DFT results

HSE06 with r²SCAN's spin-orbit shift predicts that BiI3 on PtSTe has a calculated E_g(PtSTe) of 1.230 eV and a calculated E_g(BiI3) of 2.164 eV.
HSE06 with r²SCAN's spin-orbit shift gives Mo0.75W0.25Te2 on HfSe2 a calculated E_g(HfSe2) of 1.132 eV and a calculated E_g(Mo0.75W0.25Te2) of 1.328 eV.
HSE06 with r²SCAN's spin-orbit shift predicts that WSSe on TeO2 has a calculated E_g(TeO2) of 3.665 eV and a calculated E_g(WSSe) of 1.904 eV.
HSE06 with r²SCAN's spin-orbit shift predicts that an InSe/GaSe van der Waals heterostructure has a calculated E_g(GaSe) of 2.983 eV and a calculated E_g(InSe) of 2.388 eV.
HSE06 with r²SCAN's spin-orbit shift predicts that ZrSeS on HfS3 has a calculated E_g(HfS3) of 1.937 eV and a calculated E_g(ZrSeS) of 1.376 eV.
HSE06 with r²SCAN's spin-orbit shift gives MoSe2 on SnS2 a calculated E_g(SnS2) of 2.457 eV and a calculated E_g(MoSe2) of 1.795 eV.
HSE06 with r²SCAN's spin-orbit shift predicts that a WTe2/MoSeS van der Waals heterostructure has a calculated E_g(MoSeS) of 1.938 eV and a calculated E_g(WTe2) of 1.139 eV.
HSE06 with r²SCAN's spin-orbit shift predicts that a PdSe2/PtS2 van der Waals heterostructure has a calculated E_g(PtS2) of 2.621 eV and a calculated E_g(PdSe2) of 2.252 eV.
HSE06 with r²SCAN's spin-orbit shift predicts that GaSe on Mo0.5W0.5Se2 has a calculated E_g(Mo0.5W0.5Se2) of 1.759 eV and a calculated E_g(GaSe) of 2.983 eV.
HSE06 with r²SCAN's spin-orbit shift gives a MoS2/phosphorene van der Waals heterostructure a calculated E_g(phosphorene) of 1.554 eV and a calculated E_g(MoS2) of 2.074 eV.
HSE06 with r²SCAN's spin-orbit shift predicts that a PtTeS/MoSTe van der Waals heterostructure (remark: unreliable, as it has next to no gap) has a calculated E_g(MoSTe) of 1.490 eV and a calculated E_g(PtTeS) of 1.230 eV.
HSE06 with r²SCAN's spin-orbit shift predicts that a phosphorene/Mo0.5W0.5Se2 van der Waals heterostructure has a calculated E_g(Mo0.5W0.5Se2) of 1.759 eV and a calculated E_g(phosphorene) of 1.554 eV.
HSE06 with r²SCAN's spin-orbit shift predicts that a MgAl2Se4/HfNI van der Waals heterostructure has a calculated E_g(HfNI) of 1.367 eV and a calculated E_g(MgAl2Se4) of 2.101 eV.
HSE06 with r²SCAN's spin-orbit shift gives a Sb2Te2Se/SiH van der Waals heterostructure a calculated E_g(SiH) of 2.907 eV and a calculated E_g(Sb2Te2Se) of 0.762 eV.
HSE06 with r²SCAN's spin-orbit shift predicts that a GeH/SiH van der Waals heterostructure has a calculated E_g(SiH) of 2.907 eV and a calculated E_g(GeH) of 1.952 eV.